Calculated properties

Within PBEsol ΔSCF on r2SCAN geometries, the (Sr(Hf)–Li(i)) defect complex in m-HfO2 (charge -1, atom: Sr with 7 O at 2.28 to 2.51 Å, part of the defect) (remark: such values missed their lab check, which had only other elements) is found to have a Sr 3d core-level shift with respect to Sr_Hf in the -2 charge state of 0.30 eV.